Calculated properties

CaF2 (space group Fm-3m), O on F's site / r²SCAN / nearest-neighbour O–Ca distance, charge state -1: 2.24 Å / off-center distance of the O dopant, charge state -1: 0.00 Å